Relaxed structures from a DFT study of Ta on Hf's site in HfZrO4 (Pc)

They can include metastable forms and reference structures, such as a clean host or a free molecule. Learned potentials proposed many of the starting structures, and made any amorphous part.

A periodic cell (Hf23O96TaZr24, charge -4, net moment 1 μB), relaxed in HSE06:
144
Lattice="-5.2731 -10.1022 5.0861 -5.25 5.0511 -10.1482 5.2808 -5.0511 -10.1641" pbc="T T T"
Zr -0.149 -1.107 -17.825
O -1.361 -4.844 -16.495
O -1.382 0.172 -16.504
O -0.682 -2.179 -15.925
Hf 0.183 -3.887 -15.214
Hf -2.415 -1.173 -15.217
Hf -2.61 -6.464 -15.025
Ta -4.791 -8.519 -14.903
O -1.162 0.21 -13.987
O -3.777 -5.132 -13.918
O -1.148 -4.857 -13.92
O -3.807 -0.173 -13.947
O 0.728 -2.853 -13.389
O -4.531 -2.839 -13.406
O -1.919 -2.156 -13.415
O -1.943 -7.1 -13.143
O -4.767 -8.241 -12.827
Zr -2.799 -8.901 -12.701
Zr -5.369 -6.294 -12.689
Zr -0.104 -6.194 -12.651
Zr -2.733 -3.858 -12.665
Zr -0.13 -1.154 -12.714
Zr -2.791 1.21 -12.687
Zr 2.555 -3.789 -12.624
O 3.675 -5.117 -11.583
O -3.976 -10.37 -11.415
O -1.335 -9.92 -11.434
O -3.985 -5.249 -11.396
O 1.173 -5.181 -11.373
O -1.391 -4.831 -11.369
O -4.049 -0.175 -11.397
O -1.447 0.19 -11.432
O -3.343 -2.847 -10.86
O -5.953 -2.198 -10.88
O -0.711 -2.164 -10.875
O -3.347 2.208 -10.866
O -0.645 -7.205 -10.779
O 1.919 -2.847 -10.791
O -3.248 -7.968 -10.736
O -5.926 -7.191 -10.703
Hf -2.417 -11.278 -10.196
Hf -5.019 -8.922 -10.197
Hf -5.072 -3.896 -10.157
Hf -2.459 -1.157 -10.154
Hf 0.204 -8.941 -10.143
Hf -2.42 -6.242 -10.132
Hf 2.8 -6.221 -10.145
Hf 0.162 -3.85 -10.13
Hf -5.08 1.178 -10.119
O -3.791 -10.287 -8.918
O -1.144 -9.948 -8.876
O 1.404 -5.258 -8.87
O -3.815 -5.226 -8.876
O -6.447 -4.884 -8.903
O -1.204 -4.873 -8.856
O 4.011 -4.794 -8.949
O -3.813 -0.173 -8.859
O -6.439 0.156 -8.877
O -1.188 0.184 -8.918
O -1.899 -12.29 -8.457
O -7.148 -2.214 -8.396
O -1.921 -2.189 -8.37
O -4.546 -7.937 -8.321
O 0.73 -7.923 -8.343
O -7.223 -7.197 -8.293
O -1.924 -7.235 -8.287
O 3.358 -7.225 -8.331
O -4.56 -2.872 -8.316
O 0.683 -2.915 -8.298
O -4.568 2.184 -8.318
Zr -8.099 -3.891 -7.682
Zr -0.138 -1.185 -7.675
Zr -0.069 -11.383 -7.611
Zr -2.765 -8.979 -7.589
Zr 2.513 -8.94 -7.564
Zr -5.416 -6.261 -7.623
Zr -0.151 -6.257 -7.613
Zr -2.793 -3.861 -7.603
Zr 2.467 -3.911 -7.596
Zr -5.467 -1.183 -7.552
Zr -2.795 1.221 -7.604
O -4.128 -10.19 -6.441
O 1.176 -10.211 -6.353
O -9.285 -5.19 -6.368
O -6.687 -4.825 -6.364
O -1.406 0.155 -6.389
O -1.395 -10.034 -6.304
O -4.049 -5.24 -6.34
O 1.216 -5.234 -6.326
O -1.419 -4.87 -6.321
O -4.045 -0.21 -6.306
O -0.845 -12.65 -6.153
O -8.826 -2.625 -6.225
O -3.325 -7.913 -5.794
O 1.922 -7.88 -5.791
O -0.711 -7.262 -5.799
O -5.986 -7.225 -5.808
O -3.371 -2.844 -5.801
O -0.71 -2.197 -5.834
O -3.332 2.158 -5.792
O 1.935 -2.907 -5.718
O -6.08 -2.221 -5.721
Hf -5.08 -8.937 -5.108
Hf 0.193 -8.933 -5.059
Hf -7.761 -6.158 -5.106
Hf -2.446 -6.239 -5.073
Hf -5.097 -3.876 -5.083
Hf 0.171 -3.853 -5.056
Hf -2.441 -1.157 -5.062
Hf -2.124 -11.483 -4.944
O -3.819 -10.326 -3.899
O -1.146 0.172 -3.861
O -1.2 -9.877 -3.786
O -9.172 -5.266 -3.816
O -3.825 -5.223 -3.817
O -6.461 -4.883 -3.835
O -1.191 -4.892 -3.805
O -3.779 -0.153 -3.768
O -4.554 -7.936 -3.304
O -7.215 -7.217 -3.292
O -1.926 -7.235 -3.281
O -4.594 -2.867 -3.264
O -1.921 -2.235 -3.331
O 0.669 -2.88 -3.236
O -2.046 -12.206 -2.982
Zr -2.779 -8.975 -2.611
Zr -5.422 -6.242 -2.562
Zr -0.155 -6.24 -2.53
Zr -2.79 -3.864 -2.535
Zr -0.162 -1.145 -2.484
O -4.024 -10.322 -1.331
O -1.385 -9.908 -1.278
O -4.042 -5.259 -1.264
O -1.433 -4.88 -1.258
O -3.331 -7.933 -0.817
O -6.005 -7.292 -0.831
O -3.357 -2.854 -0.757
O -0.722 -2.225 -0.691
Hf -5.086 -8.96 -0.092
Hf -2.427 -11.292 -0.029
Hf -2.463 -6.27 -0.012
O -3.842 -10.3 1.204
O -3.78 -5.217 1.267
O -4.527 -7.883 1.553

A periodic cell (Hf23O96TaZr24, charge -2, net moment 1 μB), relaxed in HSE06:
144
Lattice="-5.2731 -10.1022 5.0861 -5.25 5.0511 -10.1482 5.2808 -5.0511 -10.1641" pbc="T T T"
Zr -0.155 -1.137 -17.801
O -1.408 -4.907 -16.487
O -1.377 0.189 -16.505
O -0.712 -2.202 -15.951
Hf 0.16 -3.889 -15.231
Hf -2.421 -1.165 -15.22
Hf -2.517 -6.416 -15.101
Ta -4.668 -8.701 -15.04
O -3.808 -0.171 -13.951
O -1.166 0.186 -13.972
O -3.859 -5.258 -13.918
O -1.202 -4.865 -13.946
O -4.54 -2.87 -13.401
O 0.694 -2.87 -13.425
O -1.925 -2.17 -13.403
O -1.928 -7.136 -13.229
O -4.701 -8.046 -13.082
Zr -2.798 -8.914 -12.721
Zr -0.135 -6.223 -12.659
Zr -2.77 -3.882 -12.685
Zr 2.483 -3.874 -12.701
Zr -0.14 -1.18 -12.694
Zr -2.787 1.206 -12.679
Zr -5.436 -6.208 -12.631
O 3.737 -5.001 -11.554
O -4.007 -10.323 -11.386
O -1.366 -9.93 -11.408
O -4.035 -5.225 -11.383
O 1.183 -5.206 -11.399
O -1.411 -4.847 -11.386
O -4.034 -0.166 -11.4
O -1.409 0.199 -11.422
O 1.926 -2.859 -10.876
O -3.336 -2.847 -10.865
O -5.961 -2.193 -10.896
O -0.703 -2.172 -10.872
O -3.346 2.229 -10.876
O -3.31 -7.926 -10.784
O -5.965 -7.214 -10.785
O -0.67 -7.228 -10.805
Hf -5.036 -8.924 -10.157
Hf 2.832 -6.198 -10.159
Hf -2.447 -1.161 -10.15
Hf -2.415 -11.277 -10.131
Hf 0.196 -8.942 -10.118
Hf -2.426 -6.244 -10.131
Hf -5.068 -3.856 -10.129
Hf 0.174 -3.864 -10.145
Hf -5.073 1.187 -10.121
O -3.801 -10.288 -8.87
O -1.142 -9.964 -8.855
O -3.809 -5.228 -8.866
O 1.443 -5.228 -8.887
O -6.443 -4.891 -8.901
O -1.181 -4.873 -8.864
O 4.079 -4.813 -8.949
O -3.815 -0.18 -8.868
O -6.44 0.168 -8.875
O -1.188 0.179 -8.901
O -7.13 -2.224 -8.423
O -1.917 -2.192 -8.362
O -1.891 -12.296 -8.296
O -4.555 -7.94 -8.307
O 0.726 -7.916 -8.335
O -7.201 -7.216 -8.31
O -1.916 -7.235 -8.309
O 3.352 -7.222 -8.347
O -4.548 -2.871 -8.318
O 0.718 -2.873 -8.348
O -4.569 2.161 -8.308
Zr -8.059 -3.884 -7.697
Zr -2.751 -8.947 -7.595
Zr 2.499 -8.921 -7.564
Zr -5.408 -6.246 -7.61
Zr -0.132 -6.239 -7.607
Zr -2.776 -3.869 -7.6
Zr 2.516 -3.876 -7.644
Zr -5.448 -1.179 -7.576
Zr -0.154 -1.191 -7.637
Zr -2.798 1.213 -7.594
Zr -0.046 -11.401 -7.506
O -6.669 -4.838 -6.359
O -1.422 0.153 -6.373
O -4.051 -10.282 -6.337
O 1.178 -10.182 -6.319
O -1.425 -9.96 -6.315
O -4.034 -5.249 -6.327
O 1.233 -5.226 -6.34
O -9.271 -5.111 -6.29
O -1.406 -4.866 -6.326
O -8.798 -2.578 -6.276
O -4.059 -0.199 -6.321
O -3.336 -7.918 -5.782
O 1.913 -7.876 -5.776
O -5.982 -7.224 -5.794
O -0.717 -7.243 -5.801
O -3.363 -2.86 -5.797
O 1.931 -2.876 -5.785
O -0.72 -2.206 -5.827
O -3.337 2.167 -5.756
O -0.677 -12.317 -5.668
O -6.046 -2.237 -5.744
Hf -2.449 -11.3 -5.053
Hf -5.089 -8.917 -5.081
Hf 0.166 -8.915 -5.057
Hf -7.718 -6.177 -5.07
Hf -2.447 -6.227 -5.069
Hf -5.082 -3.893 -5.067
Hf 0.186 -3.863 -5.067
Hf -2.452 -1.177 -5.073
O -1.19 0.168 -3.861
O -3.845 -10.28 -3.822
O -1.217 -9.903 -3.796
O -9.156 -5.329 -3.757
O -3.817 -5.226 -3.794
O -6.443 -4.896 -3.808
O -1.187 -4.88 -3.807
O -3.838 -0.194 -3.8
O -4.561 -7.921 -3.278
O -7.198 -7.236 -3.277
O -1.919 -7.231 -3.275
O -4.579 -2.874 -3.258
O 0.69 -2.862 -3.258
O -1.914 -2.201 -3.296
O -1.976 -12.222 -3.194
Zr -2.79 -8.92 -2.555
Zr -5.424 -6.234 -2.519
Zr -0.15 -6.229 -2.531
Zr -2.791 -3.85 -2.517
Zr -0.174 -1.144 -2.491
O -4.041 -10.309 -1.283
O -1.419 -9.915 -1.259
O -1.415 -4.867 -1.257
O -4.042 -5.244 -1.238
O -3.348 -7.914 -0.773
O -6.018 -7.285 -0.774
O -3.348 -2.848 -0.733
O -0.708 -2.198 -0.712
Hf -5.107 -8.951 -0.057
Hf -2.459 -11.299 0.002
Hf -2.459 -6.233 -0.001
O -3.854 -10.312 1.261
O -3.786 -5.234 1.307
O -4.572 -7.92 1.627

A periodic cell (Hf23O96TaZr24, charge -1, net moment 2 μB), relaxed in HSE06:
144
Lattice="-5.2731 -10.1022 5.0861 -5.25 5.0511 -10.1482 5.2808 -5.0511 -10.1641" pbc="T T T"
Zr -0.14 -1.162 -17.786
O -1.394 -4.868 -16.493
O -1.392 0.185 -16.484
O -0.701 -2.193 -15.956
Hf -2.44 -6.226 -15.229
Hf 0.199 -3.868 -15.231
Hf -2.429 -1.175 -15.222
O -3.807 -5.226 -13.959
O -1.174 -4.87 -13.96
O -3.807 -0.173 -13.954
O -1.173 0.176 -13.957
O -4.525 -7.918 -13.447
O -1.906 -7.238 -13.433
O -4.541 -2.865 -13.418
O 0.72 -2.869 -13.427
O -1.912 -2.182 -13.419
Zr -2.788 -8.923 -12.697
Zr -5.402 -6.252 -12.682
Zr -0.14 -6.24 -12.69
Zr -2.773 -3.867 -12.683
Zr 2.505 -3.872 -12.688
Zr -0.135 -1.187 -12.685
Zr -2.775 1.19 -12.672
O -4.037 -10.284 -11.396
O -1.403 -9.916 -11.413
O -4.035 -5.233 -11.411
O 1.228 -5.233 -11.42
O -1.404 -4.872 -11.414
O 3.861 -4.892 -11.436
O -4.036 -0.191 -11.407
O -1.398 0.176 -11.415
O -3.346 -7.903 -10.885
O -5.971 -7.244 -10.866
O -0.709 -7.245 -10.877
O -3.339 -2.861 -10.873
O 1.918 -2.864 -10.881
O -5.971 -2.199 -10.877
O -0.71 -2.198 -10.881
O -3.322 2.162 -10.846
Hf 2.832 -6.216 -10.155
Hf 0.188 -3.879 -10.154
Hf -2.439 -11.276 -10.147
Hf -5.074 -8.926 -10.138
Hf 0.19 -8.93 -10.142
Hf -2.444 -6.232 -10.149
Hf -5.082 -3.879 -10.143
Hf -2.443 -1.178 -10.148
Hf -5.074 1.176 -10.134
O -3.813 -10.278 -8.876
O -1.179 -9.935 -8.873
O -3.818 -5.231 -8.881
O 1.426 -5.239 -8.89
O -6.449 -4.884 -8.88
O -1.193 -4.872 -8.884
O 4.023 -4.845 -8.876
O -3.815 -0.188 -8.876
O -6.445 0.17 -8.875
O -1.183 0.174 -8.889
O -1.922 -12.292 -8.352
O 3.35 -7.236 -8.362
O 0.714 -2.871 -8.353
O -7.165 -2.193 -8.35
O -4.548 -7.918 -8.341
O 0.711 -7.915 -8.344
O -7.186 -7.233 -8.331
O -1.918 -7.235 -8.347
O -4.546 -2.874 -8.341
O -1.915 -2.184 -8.347
O -4.564 2.163 -8.324
Zr -0.149 -11.319 -7.571
Zr -2.774 -8.921 -7.601
Zr 2.488 -8.913 -7.613
Zr -5.413 -6.23 -7.602
Zr -0.146 -6.231 -7.61
Zr -8.079 -3.855 -7.574
Zr -2.777 -3.867 -7.607
Zr 2.486 -3.873 -7.621
Zr -5.411 -1.19 -7.6
Zr -0.144 -1.184 -7.615
Zr -2.786 1.19 -7.605
O -4.04 -10.285 -6.334
O 1.223 -10.262 -6.341
O -1.411 -9.906 -6.324
O -9.226 -5.314 -6.308
O -4.031 -5.235 -6.332
O 1.226 -5.228 -6.338
O -6.647 -4.854 -6.328
O -1.405 -4.865 -6.334
O -4.04 -0.182 -6.328
O -1.408 0.178 -6.344
O -0.731 -12.286 -5.804
O -3.347 -7.904 -5.798
O 1.917 -7.898 -5.803
O -5.981 -7.247 -5.799
O -0.714 -7.24 -5.801
O -3.346 -2.855 -5.801
O 1.92 -2.855 -5.792
O -8.607 -2.818 -5.849
O -5.971 -2.186 -5.789
O -0.712 -2.194 -5.806
O -3.345 2.193 -5.792
Ta 0.228 -14.013 -5.062
Hf -2.431 -11.3 -5.067
Hf -5.08 -8.927 -5.067
Hf 0.181 -8.922 -5.073
Hf -7.71 -6.223 -5.064
Hf -2.448 -6.224 -5.069
Hf -5.082 -3.873 -5.07
Hf 0.19 -3.864 -5.063
Hf -2.446 -1.175 -5.068
O -3.828 -10.277 -3.806
O -1.184 -9.926 -3.8
O -9.116 -5.293 -3.751
O -3.824 -5.223 -3.802
O -6.468 -4.874 -3.802
O -1.19 -4.875 -3.804
O -3.822 -0.179 -3.8
O -1.19 0.185 -3.814
O -4.557 -7.916 -3.273
O -7.188 -7.239 -3.253
O -1.923 -7.238 -3.276
O -4.558 -2.868 -3.264
O 0.706 -2.863 -3.257
O -1.921 -2.185 -3.275
O -1.936 -12.267 -3.242
Zr -2.783 -8.923 -2.536
Zr -5.423 -6.236 -2.523
Zr -0.157 -6.236 -2.528
Zr -2.785 -3.859 -2.519
Zr -0.15 -1.159 -2.51
O -4.044 -10.288 -1.259
O -1.416 -9.918 -1.256
O -4.056 -5.232 -1.252
O -1.424 -4.879 -1.255
O -3.354 -7.905 -0.75
O -5.995 -7.247 -0.733
O -3.36 -2.851 -0.722
O -0.724 -2.21 -0.725
Hf -2.458 -11.274 0.014
Hf -5.088 -8.922 -0.003
Hf -2.463 -6.237 0.018
O -3.848 -10.269 1.275
O -3.816 -5.209 1.274
O -4.548 -7.876 1.738

A periodic cell (Hf23O96TaZr24, net moment 1 μB), relaxed in HSE06:
144
Lattice="-5.2731 -10.1022 5.0861 -5.25 5.0511 -10.1482 5.2808 -5.0511 -10.1641" pbc="T T T"
Zr -0.131 -1.185 -17.764
O -1.394 -4.874 -16.488
O -1.395 0.18 -16.492
O -0.707 -2.199 -15.961
Hf -2.432 -6.232 -15.222
Hf 0.198 -3.873 -15.227
Hf -2.435 -1.177 -15.225
O -3.811 -5.224 -13.958
O -1.176 -4.876 -13.959
O -3.815 -0.176 -13.959
O -1.177 0.176 -13.962
O -4.541 -7.917 -13.424
O -1.909 -7.233 -13.421
O -4.556 -2.862 -13.426
O 0.721 -2.865 -13.429
O -1.913 -2.181 -13.424
Zr -2.77 -8.918 -12.682
Zr -5.405 -6.237 -12.678
Zr -0.136 -6.24 -12.687
Zr -2.775 -3.863 -12.682
Zr 2.493 -3.866 -12.69
Zr -0.135 -1.18 -12.683
Zr -2.769 1.189 -12.68
O -4.034 -10.284 -11.407
O -1.402 -9.921 -11.412
O -4.038 -5.229 -11.409
O 1.23 -5.23 -11.418
O -1.403 -4.867 -11.412
O 3.865 -4.869 -11.422
O -4.036 -0.18 -11.411
O -1.401 0.183 -11.414
O -3.343 -7.903 -10.884
O -5.976 -7.25 -10.878
O -0.706 -7.246 -10.885
O -3.344 -2.852 -10.881
O 1.922 -2.851 -10.888
O -5.983 -2.204 -10.9
O -0.707 -2.194 -10.881
O -3.342 2.196 -10.876
Hf 2.823 -6.231 -10.156
Hf 0.19 -3.874 -10.15
Hf -2.442 -11.277 -10.141
Hf -5.073 -8.925 -10.142
Hf 0.191 -8.925 -10.149
Hf -2.442 -6.228 -10.149
Hf -5.076 -3.872 -10.143
Hf -2.44 -1.176 -10.145
Hf -5.075 1.178 -10.14
O -3.815 -10.275 -8.873
O -1.179 -9.929 -8.882
O -3.811 -5.225 -8.877
O 1.451 -5.228 -8.889
O -6.443 -4.879 -8.876
O -1.181 -4.871 -8.874
O 4.082 -4.875 -8.891
O -3.814 -0.176 -8.879
O -6.445 0.171 -8.873
O -1.181 0.176 -8.887
O -4.55 -7.914 -8.353
O -1.912 -7.239 -8.366
O 3.348 -7.237 -8.356
O 0.719 -2.865 -8.353
O -1.917 -12.287 -8.342
O 0.717 -7.924 -8.348
O -7.181 -7.235 -8.335
O -4.547 -2.869 -8.344
O -7.176 -2.19 -8.346
O -1.917 -2.186 -8.348
O -4.55 2.183 -8.34
Zr -0.144 -11.289 -7.608
Zr -2.775 -8.902 -7.594
Zr 2.488 -8.919 -7.611
Zr -5.399 -6.237 -7.595
Zr -0.146 -6.242 -7.611
Zr -8.04 -3.868 -7.597
Zr -2.776 -3.871 -7.594
Zr 2.487 -3.866 -7.612
Zr -5.408 -1.19 -7.594
Zr -0.147 -1.185 -7.612
Zr -2.778 1.186 -7.603
O -4.041 -10.267 -6.324
O 1.225 -10.284 -6.338
O -1.406 -9.927 -6.334
O -9.303 -5.233 -6.324
O -4.02 -5.249 -6.319
O 1.22 -5.229 -6.34
O -6.664 -4.87 -6.328
O -1.419 -4.912 -6.322
O -4.041 -0.181 -6.329
O -1.407 0.177 -6.336
O -0.715 -12.299 -5.8
O -3.351 -7.868 -5.817
O 1.905 -7.901 -5.81
O -0.744 -7.255 -5.816
O -5.986 -7.246 -5.794
O -8.613 -2.857 -5.793
O -3.349 -2.855 -5.802
O 1.914 -2.855 -5.805
O -5.979 -2.204 -5.792
O -0.722 -2.208 -5.813
O -3.35 2.196 -5.797
Hf 0.184 -13.977 -5.073
Hf -2.449 -11.28 -5.069
Hf -5.077 -8.91 -5.06
Hf 0.178 -8.928 -5.076
Hf -7.714 -6.227 -5.061
Hf -5.07 -3.889 -5.066
Hf 0.183 -3.873 -5.07
Hf -2.45 -1.178 -5.066
Ta -2.42 -6.23 -5.045
O -3.818 -10.276 -3.799
O -1.196 -9.916 -3.802
O -3.83 -5.268 -3.785
O -9.09 -5.228 -3.793
O -6.457 -4.874 -3.798
O -1.211 -4.843 -3.792
O -3.825 -0.176 -3.802
O -1.19 0.177 -3.808
O -1.924 -12.284 -3.269
O -7.19 -7.236 -3.262
O -1.949 -7.197 -3.317
O -4.555 -2.876 -3.27
O 0.707 -2.867 -3.275
O -1.929 -2.175 -3.264
O -4.563 -7.934 -3.248
Zr -2.791 -8.918 -2.525
Zr -5.42 -6.238 -2.521
Zr -0.151 -6.222 -2.535
Zr -2.79 -3.874 -2.535
Zr -0.156 -1.185 -2.53
O -4.046 -10.282 -1.257
O -1.42 -9.923 -1.257
O -1.416 -4.869 -1.253
O -4.05 -5.23 -1.248
O -3.356 -7.903 -0.729
O -5.991 -7.248 -0.71
O -3.356 -2.855 -0.722
O -0.721 -2.193 -0.723
Hf -2.454 -11.281 0.012
Hf -5.089 -8.924 0.013
Hf -2.456 -6.226 0.01
O -3.829 -10.278 1.275
O -3.827 -5.229 1.279
O -4.561 -7.919 1.811

A periodic cell (Hf23O96TaZr24, charge +1), relaxed in HSE06:
144
Lattice="-5.2731 -10.1022 5.0861 -5.25 5.0511 -10.1482 5.2808 -5.0511 -10.1641" pbc="T T T"
Zr -0.118 -1.189 -17.763
O -1.392 -4.869 -16.491
O -1.394 0.176 -16.513
O -0.698 -2.196 -15.97
Hf -2.431 -6.222 -15.217
Hf 0.198 -3.873 -15.228
Hf -2.434 -1.179 -15.231
O -3.81 -5.235 -13.951
O -1.179 -4.884 -13.967
O -3.808 -0.179 -13.96
O -1.175 0.172 -13.973
O -4.578 -7.945 -13.511
O -1.918 -7.236 -13.424
O -4.541 -2.869 -13.428
O 0.732 -2.864 -13.43
O -1.904 -2.188 -13.433
Zr -2.756 -8.921 -12.687
Zr -5.405 -6.235 -12.675
Zr -0.135 -6.235 -12.684
Zr -2.771 -3.863 -12.679
Zr 2.494 -3.86 -12.693
Zr -0.14 -1.185 -12.686
Zr -2.771 1.182 -12.691
O -4.028 -10.281 -11.419
O -1.403 -9.92 -11.413
O -4.037 -5.228 -11.409
O 1.247 -5.231 -11.419
O -1.397 -4.869 -11.414
O 3.899 -4.826 -11.393
O -4.032 -0.173 -11.41
O -1.404 0.184 -11.415
O -3.361 -7.888 -10.923
O -5.98 -7.256 -10.886
O -0.712 -7.247 -10.887
O -3.344 -2.85 -10.883
O 1.935 -2.851 -10.886
O -5.977 -2.194 -10.87
O -0.706 -2.197 -10.883
O -3.356 2.225 -10.903
Hf 0.193 -8.915 -10.153
Hf 2.827 -6.225 -10.16
Hf -2.439 -11.282 -10.143
Hf -5.072 -8.926 -10.144
Hf -2.443 -6.227 -10.15
Hf -5.073 -3.871 -10.141
Hf 0.195 -3.873 -10.147
Hf -2.441 -1.178 -10.145
Hf -5.075 1.179 -10.148
O -3.808 -10.275 -8.881
O -1.175 -9.923 -8.884
O -3.814 -5.225 -8.879
O 1.478 -5.21 -8.886
O -6.451 -4.871 -8.873
O -1.174 -4.881 -8.885
O 4.155 -4.836 -8.937
O -3.819 -0.17 -8.882
O -6.452 0.184 -8.875
O -1.184 0.176 -8.879
O -4.539 -7.918 -8.353
O 0.727 -7.914 -8.355
O -1.915 -7.247 -8.36
O 3.353 -7.206 -8.356
O 0.712 -2.86 -8.352
O -4.54 2.195 -8.356
O -1.902 -12.281 -8.329
O -7.175 -7.241 -8.347
O -4.553 -2.865 -8.342
O -7.193 -2.178 -8.33
O -1.921 -2.184 -8.345
Zr -0.127 -11.273 -7.635
Zr -2.773 -8.922 -7.595
Zr 2.494 -8.905 -7.613
Zr -5.411 -6.241 -7.603
Zr -0.147 -6.241 -7.607
Zr -8.036 -3.861 -7.597
Zr -2.781 -3.865 -7.6
Zr 2.479 -3.847 -7.595
Zr -5.413 -1.183 -7.601
Zr -0.153 -1.187 -7.597
Zr -2.778 1.179 -7.6
O -4.044 -10.286 -6.327
O 1.229 -10.308 -6.334
O -1.401 -9.989 -6.331
O -9.376 -5.167 -6.286
O -4.052 -5.233 -6.329
O 1.218 -5.236 -6.338
O -6.702 -4.888 -6.326
O -1.415 -4.881 -6.334
O -4.045 -0.181 -6.332
O -1.411 0.183 -6.327
O -3.346 -7.916 -5.8
O 1.918 -7.915 -5.811
O -5.978 -7.252 -5.793
O -0.727 -7.272 -5.819
O -3.358 -2.854 -5.797
O 1.908 -2.856 -5.807
O -6.01 -2.214 -5.807
O -0.726 -2.201 -5.801
O -3.348 2.197 -5.799
O -0.671 -12.4 -5.747
O -8.65 -2.898 -5.73
Ta 0.192 -13.976 -5.081
Hf -5.084 -8.929 -5.062
Hf 0.186 -8.933 -5.068
Hf -2.453 -6.234 -5.066
Hf -5.085 -3.875 -5.062
Hf 0.175 -3.881 -5.072
Hf -2.455 -1.178 -5.066
Hf -2.473 -11.281 -5.044
Hf -7.7 -6.246 -5.045
O -3.822 -10.279 -3.797
O -1.187 -9.933 -3.803
O -9.092 -5.199 -3.822
O -3.823 -5.23 -3.798
O -6.451 -4.879 -3.792
O -1.193 -4.879 -3.804
O -3.827 -0.173 -3.802
O -1.193 0.175 -3.795
O -1.935 -12.274 -3.25
O -4.557 -7.921 -3.261
O -7.19 -7.232 -3.257
O -1.922 -7.238 -3.268
O -4.559 -2.866 -3.267
O 0.706 -2.868 -3.28
O -1.927 -2.176 -3.259
Zr -2.785 -8.912 -2.517
Zr -5.409 -6.239 -2.515
Zr -0.15 -6.238 -2.528
Zr -2.786 -3.868 -2.526
Zr -0.161 -1.198 -2.534
O -1.412 -9.927 -1.258
O -1.414 -4.866 -1.257
O -4.051 -10.284 -1.239
O -4.045 -5.227 -1.249
O -3.357 -7.906 -0.715
O -5.984 -7.245 -0.706
O -3.355 -2.847 -0.72
O -0.729 -2.189 -0.732
Hf -2.457 -11.28 0.012
Hf -5.09 -8.925 0.024
Hf -2.456 -6.224 0.008
O -3.825 -10.285 1.304
O -3.836 -5.228 1.283
O -4.558 -7.917 1.825
